{"compound": "Hf3Mn2Pd(110)", "space_group": "P4/mmm", "system": "6.7 Å film", "method": "HSEsol", "computed VBM–CBM gap [eV]": 0.00}
{"compound": "HfGe2SiO8", "space_group": "Pm", "system": "antimony replacing silicon (Sb_Si), 1 in 4", "method": "SCAN", "remark": "doubtful: it includes the strain energy of another functional's geometry", "ΔE_sub [eV]": 5.09}
{"compound": "Mo4Ru5Rh3Co4", "space_group": "Fmm2", "method": "HSE06 hybrid DFT", "average volume per atom [A^3/atom]": 12.9}
{"compound": "ScNbRuRh", "space_group": "F-43m", "system": "(110) surface, 6.7 Å film", "method": "DFT-LDA", "electronic DOS in a window of about ±0.2 eV centered on the Fermi energy [states/eV per atom]": 0.785}
{"compound": "MgFe6Ge4", "system": "thin (0001)-oriented layer, about 13 Å thick (on the ordered crystal's own axes), with Pb for the outermost Ge", "method": "r2SCAN meta-GGA", "magnetization M [Bohr magnetons per atom]": 1.27}
{"compound": "BaRh3Ge2", "space_group": "P6/mmm", "method": "HSE06 hybrid DFT", "elastic stiffness c44 [GPa]": 78.80, "Voigt-Reuss-Hill Poisson ratio ν_VRH": 0.268, "v_L (polycrystal) [km s⁻¹]": 5.157, "aggregate shear-wave velocity V_S [km s⁻¹]": 2.904, "Debye temperature (elastic) [K]": 366.4}
{"compound": "Sc3TiN4", "space_group": "Cmmm", "system": "O substituting for N (next to 5 Sc and 1 Ti), 1 in 16", "method": "r²SCAN+D3(BJ)", "electronic DOS in a window of about ±0.4 eV centered on the Fermi energy [states/eV per atom]": 0.212}
{"compound": "W2IrRh", "space_group": "I4/mmm", "system": "neutral tungsten on the rhodium site (W_Rh), 32-atom cell", "method": "HSEsol", "electronic DOS in a window of about ±0.4 eV centered on the Fermi energy [states/eV per atom]": 0.418}